{"compound": "Ta2W3Al6", "space_group": "Amm2", "method": "revTPSS", "remark": "doubtful: it includes the strain energy of another functional's geometry", "E_mix (ref. Ta5Al6 and W5Al6, both Cmmm) [meV/atom]": -1.120}
{"compound": "TaW4Al6", "space_group": "Amm2, no. 38", "method": "PET-OMAD-S (machine-learned potential)", "remark": "doubtful: the cell and its end members may not have kept one structure", "E_mix (ref. Ta5Al6 and W5Al6, both Cmmm) [meV/atom]": 0.577}